When a neutral missing Na atom (site 1 of 2) in Na2AgSbCl6 (R3) (40-atom cell, from the pure elements) is calculated with HSE06 (remark: doubtful: it includes the strain energy of another functional's geometry), the formation enthalpy is 4.12 eV.